compound	case	method	remark	result
Ru(C6H6)(chd)/(CH3)2NNH2 thermal ALD process for Ru on Ru(0001)	doses: 10 Pa for 2 s then 100 Pa for 10 s, with 5 s purges, chd: 1,3-cyclohexadiene	a mean-field microkinetic model on RPBE//rev-vdW-DF2 (worse than guessing on published processes)	this model missed its lab check; the model has no sink for the precursor's carbon, so any that stays limits growth; no growth of Ru; that may be false, as this functional puts deposition too far uphill	net Ru atom uptake per ALD cycle at 300 °C 0.00 atoms/nm²; net Ru atom uptake per ALD cycle at 400 °C 0.00 atoms/nm²
surface reaction NCCN_ads → CCN_ads + N_ads on single-crystal Rh(111)	-	harmonic transition-state theory on optB88-vdW//rev-vdW-DF2	the same calculation in rev-vdW-DF2 missed its lab check on barriers	log10 of the forward rate constant in s⁻¹ at 200 °C 4.7; log10 of the forward rate constant in s⁻¹ at 300 °C 6.2; log10 of the forward rate constant in s⁻¹ at 400 °C 7.2; common logarithm of the rate constant of the back reaction in s⁻¹ per site, at 300 °C and unit coverages -2.1